Simulation summary

[PET-MAD-S 1.6 (machine-learned potential)] (101)-oriented Zr2Al surface [I4/mcm], t_film = 12.7 Å: surface energy per unit area = 1.76 J/m^2
[DFT (PBEsol)] (100)-oriented Ga2AlSbAs2 surface [Imm2], t_film = 4.1 Å: surface energy per unit area = 0.56 J/m^2
[DFT (PBE)] (001)-oriented LaNiBN surface [P4/nmm], t_film = 14.9 Å: surface energy per unit area = 0.82 J/m^2
[DFT (PBEsol)] Pt [Fm-3m], (111) surface, 16.0 Å film (remark: doubtful: it includes the strain energy of another functional's geometry): surface energy per unit area = 1.96 J/m^2 [experimental value: Pt (Fm-3m): mean surface energy = 2.28 J/m² (solid at melting point)]
[PET-OMAD-S (machine-learned potential)] (11-20)-oriented ordered AlAs0.8Sb0.2 surface [R3m], t_film = 6.1 Å: surface energy per unit area = 0.74 J/m^2
[DFT (PBE)] (100)-oriented ordered W0.6Mo0.4Si2 surface [C2/m], t_film = 8.3 Å (remark: doubtful: it includes the strain energy of another functional's geometry): surface energy per unit area = 2.41 J/m^2
[DFT (PBEsol)] SnSSe [Imma], (110) surface, 10.6 Å film: surface energy per unit area = 0.34 J/m^2
[PBE+D3(BJ)] SrB6 (strontium hexaboride) [Pm-3m], (110) surface, t_film = 8.9 Å (remark: doubtful: it includes the strain energy of another functional's geometry): surface energy per unit area = 3.21 J/m^2
[DFT (r2SCAN)] (100)-oriented monoclinic gallium(III) oxide surface, t_film = 17.9 Å (remark: doubtful: it includes the strain energy of another functional's geometry): surface energy per unit area = 0.68 J/m^2
[PBE+D3] (11-20)-oriented AlB3N4 surface [P3m1], t_film = 6.8 Å (remark: doubtful: it includes the strain energy of another functional's geometry): surface energy per unit area = 1.18 J/m^2
[DFT (PBE)] YAlO3 [R-3c], (11-20) surface, 8.0 Å film: surface energy per unit area = 1.22 J/m^2
[DFT (PBE)] MgC2 (magnesium acetylide) [I4/mmm], (001) surface, t_film = 16.9 Å (remark: doubtful: it includes the strain energy of another functional's geometry): surface energy per unit area = 0.97 J/m^2